Calculated properties

## Na₂Cu₂MnTe₄ (space group C2/m, #12)
DFT-r2SCAN results
formation energy from the elements: -0.54 eV per atom

## Ca₅Ge₂P (space group Pbam, #55)
DFT-r2SCAN results
formation energy from the elements: -0.85 eV per atom

## HoCo₆Ge₆ (space group P6/mmm, #191)
DFT-r2SCAN results
formation energy from the elements: -0.21 eV per atom

## C14H20N2O3S (space group P-1)
r2SCAN+rVV10 results
formation energy from the elements: -0.20 eV per atom

## SmScGe (space group I4/mmm)
DFT-r2SCAN results
formation energy from the elements: -0.85 eV per atom

## MgZr5Al3 (space group P63/mcm)
DFT-r2SCAN results
formation energy from the elements: -0.39 eV per atom

## Zr₆SnBi (space group Amm2, #38)
DFT-r2SCAN results
formation energy from the elements: -0.34 eV per atom

## Ba₆Bi₆O₁₇ (space group Immm, #71)
DFT-r2SCAN results
formation energy from the elements: -1.96 eV per atom

## SrLaVO₄ (space group Cc, #9)
r2SCAN+U results
formation energy from the elements: -3.22 eV per atom

## Cr2AlB2 (space group Cmmm)
DFT-r2SCAN results
formation energy from the elements: -0.39 eV per atom

## HoGa3 (space group P63/mmc)
DFT-r2SCAN results
formation energy from the elements: -0.56 eV per atom

## ordered Ba₁.₅Ca₀.₅PbO₃ (space group P-3m1, #164)
DFT-r2SCAN results
formation energy from the elements: -2.38 eV per atom